Calculated properties

Hole transport in CaGaO(BO3) (No. 37) was studied in r²SCAN + spin-orbit coupling (remark: The holes are so heavy that they may hop rather than move in bands, which the calculation assumes), where its thermopower S with 1e+18 carriers/cm³ at 600 K equals 870 μV K⁻¹, its thermopower S with 1e+19 carriers/cm³ at 600 K equals 671 μV K⁻¹, its thermopower S with 1e+20 carriers/cm³ at 600 K equals 473 μV K⁻¹ and its thermopower S with 1e+21 carriers/cm³ at 600 K equals 273 μV K⁻¹.
Conduction electrons in YbZn2As2 (No. 164) was studied in HSE06 + spin-orbit coupling, where its thermopower S with 1e+18 carriers/cm³ at 600 K equals -531 μV K⁻¹, its thermopower S with 1e+19 carriers/cm³ at 600 K equals -372 μV K⁻¹, its thermopower S with 1e+20 carriers/cm³ at 600 K equals -188 μV K⁻¹ and its thermopower S with 1e+21 carriers/cm³ at 600 K equals -62 μV K⁻¹.